Computed values

Formula, System, Theory, Remark, ⟨d_M–F⟩ for μ_2-F at the lower-E_vac surface [Å], Mean Bader (AIM) charge per F atom bonded to 2 cations at the face whose vacuum level lies lower [e], ⟨d_M–O⟩ for μ_3-O at the lower-E_vac surface [Å], Mean Bader (AIM) charge per O atom bonded to 3 cations at the face whose vacuum level lies lower [e]
isolated slab with 6 metal-atom layers built from bulk P21/c Hf0.5Zr0.5O2 in the (010) orientation, "alternately stacked Hf and Zr planes, 2 F replacing one O at a coverage of 2 substitution(s) per 27 Å² cell on each face", r2SCAN+rVV10, not checked against measurements, 2.15, -0.74, 2.07, -1.28